DFT results

compound, symmetry, system, method, strain energy [meV per atom], direction-averaged in-plane stress σ_ip (positive for tension) [GPa]
CdSiN2, "R3m, rhombohedral", +0.5% biaxial strain in the (0001) plane, DFT (PBEsol), 0.452, 1.318